formula	space group	system	theory	lattice constant a [Å]	lattice constant c [Å]	mean distance from the doped site to its 3 nearest neighbours [Å]	change in volume per atom [%]
RhLaP	P63/mmc	As_P, 1 of 8 replaced	r2SCAN	4.138	8.413	2.517	0.899